DFT results

2H-WS2 (P63/mmc) with Te on 6.25% of the S sites (2.3×10²¹ cm⁻³), bulk layered crystal, periodic array of neutral dopants, at the undoped r2SCAN+rVV10 lattice, no spin-orbit coupling by r2SCAN on r2SCAN+rVV10 geometries (remark: not checked against measurements) -> dopant-induced VB edge shift (host-core reference) 0.047 eV, unfolded spectral weight of the valence band maximum 96 %, projection of the VBM state onto Te 1.3 %, CBM shift upon doping, with host-core alignment -0.063 eV, band-unfolding weight of the CBM state 95 %, Te contribution to the conduction band minimum 4.6 %
InP (F-43m) with 6.25% of the In atoms replaced by Y (1.2×10²¹ cm⁻³), periodically repeated neutral impurity, at the pure host's r2SCAN+rVV10 lattice constants, SOC not included by r²SCAN (remark: not checked against measurements) -> dopant-induced VB edge shift (host-core reference) -0.123 eV, unfolded spectral weight of the valence band maximum 94 %, projection of the VBM state onto Y 4.1 %, CBM shift upon doping, with host-core alignment 0.138 eV, band-unfolding weight of the CBM state 91 %, Y contribution to the conduction band minimum 0.7 %
S_N-doped cubic BN (F-43m) at 6.25% N-site occupancy (5.3×10^21 cm^-3), without spin-orbit coupling, periodic arrangement of neutral dopant atoms, undoped bulk r2SCAN cell dimensions by LAK on r2SCAN geometries (remark: not checked against measurements) -> dopant-induced VB edge shift (host-core reference) 0.058 eV, unfolded spectral weight of the valence band maximum 96 %, projection of the VBM state onto S 8.4 %, CBM shift upon doping, with host-core alignment -0.495 eV, band-unfolding weight of the CBM state 98 %, S contribution to the conduction band minimum 13 %
Zn2SnO4 (P4122) with Ti on 25% of the Sn sites (3.1×10²¹ cm⁻³), periodic array of neutral dopants, at the undoped r2SCAN lattice, no spin-orbit coupling by r²SCAN (remark: not checked against measurements) -> dopant-induced VB edge shift (host-core reference) 0.006 eV, unfolded spectral weight of the valence band maximum 96 %, projection of the VBM state onto Ti 0.4 %, CBM shift upon doping, with host-core alignment 0.337 eV, band-unfolding weight of the CBM state 90 %, Ti contribution to the conduction band minimum 1.3 %
Zn2SnO4 (P4122) with Ta/(Ta+Sn) = 6.25% (7.7×10²⁰ cm⁻³), without spin-orbit coupling, periodic arrangement of neutral dopant atoms, undoped bulk r2SCAN cell dimensions by r²SCAN (remark: not checked against measurements) -> dopant-induced VB edge shift (host-core reference) -0.032 eV, unfolded spectral weight of the valence band maximum 97 %, projection of the VBM state onto Ta 0.0 %, CBM shift upon doping, with host-core alignment 0.036 eV, band-unfolding weight of the CBM state 98 %, Ta contribution to the conduction band minimum 0.5 %
Zn-doped γ-InSe (space group R3m), 3.12% Zn on the In sublattice, 5.3×10²⁰ cm⁻³, layered bulk, q = 0 dopants in a periodic supercell, site adjacent to 3 Se and 1 In on the −z side of its layer, cell fixed at the host r2SCAN+rVV10 lattice, dopant site 3m, spin-orbit coupling not included by LAK on r2SCAN+rVV10 geometries (remark: not checked against measurements; another form is close in energy, and other methods may prefer it) -> dopant-induced VB edge shift (host-core reference) 0.102 eV, unfolded spectral weight of the valence band maximum 93 %, projection of the VBM state onto Zn 2.2 %, CBM shift upon doping, with host-core alignment 0.051 eV, band-unfolding weight of the CBM state 99 %, Zn contribution to the conduction band minimum 0.7 %
F-43m InAs containing 2.8×10²⁰ cm⁻³ of Pb_In defects (1.56% of In sites), periodically repeated neutral impurity, at the pure host's r2SCAN+rVV10 lattice constants, SOC not included by TASK on r2SCAN geometries (remark: not checked against measurements; dopant states pin the Fermi level, so the carrier count is an estimate) -> dopant-induced VB edge shift (host-core reference) -0.005 eV, unfolded spectral weight of the valence band maximum 100 %, projection of the VBM state onto Pb 0.3 %, Ev(minority spin) − Ev(majority spin) 0.009 eV, CBM shift upon doping, with host-core alignment -0.159 eV, band-unfolding weight of the CBM state 68 %
AlAs (F-43m) with 6.25% of the Al atoms replaced by Be (1.4×10²¹ cm⁻³), without spin-orbit coupling, periodic arrangement of neutral dopant atoms, undoped bulk r2SCAN cell dimensions by r²SCAN (remark: not checked against measurements) -> dopant-induced VB edge shift (host-core reference) 0.142 eV, unfolded spectral weight of the valence band maximum 99 %, projection of the VBM state onto Be 1.5 %, CBM shift upon doping, with host-core alignment 0.125 eV, band-unfolding weight of the CBM state 100 %, Be contribution to the conduction band minimum 2.2 %
1.3×10²¹ cm⁻³ V-doped SiC (polytype 4H, P63mc, C-site dopant fraction 2.78%), q = 0 dopants repeated periodically, hexagonal site bonded to 4 Si, r2SCAN lattice constants of the undoped host, Cₛ site symmetry, spin-orbit omitted by LAK on r2SCAN geometries (remark: not checked against measurements; another form is close in energy, and other methods may prefer it) -> dopant-induced VB edge shift (host-core reference) -0.122 eV, unfolded spectral weight of the valence band maximum 82 %, projection of the VBM state onto V 0.8 %, Ev(minority spin) − Ev(majority spin) 0.009 eV, CBM shift upon doping, with host-core alignment -0.103 eV, band-unfolding weight of the CBM state 81 %
anatase TiO2:Ce (I41/amd) with Ce_Ti on 1.56% of Ti sites, 4.6×10²⁰ cm⁻³, without spin-orbit coupling, periodic arrangement of neutral dopant atoms, undoped bulk r2SCAN cell dimensions by TASK on r2SCAN geometries (remark: not checked against measurements) -> dopant-induced VB edge shift (host-core reference) -0.004 eV, unfolded spectral weight of the valence band maximum 97 %, projection of the VBM state onto Ce 0.9 %, CBM shift upon doping, with host-core alignment 0.021 eV, band-unfolding weight of the CBM state 97 %, Ce contribution to the conduction band minimum 0.1 %
Zn2SnO4 (P4122) with Zr on 3.12% of the Zn sites (7.7×10²⁰ cm⁻³), periodic array of neutral dopants, site beside 6 O, at the undoped r2SCAN lattice, site symmetry 2, no spin-orbit coupling by r²SCAN (remark: not checked against measurements; another form is close in energy, and other methods may prefer it) -> dopant-induced VB edge shift (host-core reference) -0.016 eV, unfolded spectral weight of the valence band maximum 86 %, projection of the VBM state onto Zr 0.0 %, CBM shift upon doping, with host-core alignment -0.045 eV, band-unfolding weight of the CBM state 98 %, Zr contribution to the conduction band minimum 0.6 %
AlSb (F-43m) with Ge on 6.25% of the Sb sites (1.1×10²¹ cm⁻³), periodic array of neutral dopants, at the undoped r2SCAN+rVV10 lattice, no spin-orbit coupling by TASK on r2SCAN geometries (remark: not checked against measurements) -> dopant-induced VB edge shift (host-core reference) 0.147 eV, unfolded spectral weight of the valence band maximum 98 %, projection of the VBM state onto Ge 6.6 %, CBM shift upon doping, with host-core alignment 0.089 eV, band-unfolding weight of the CBM state 100 %, Ge contribution to the conduction band minimum 1.6 %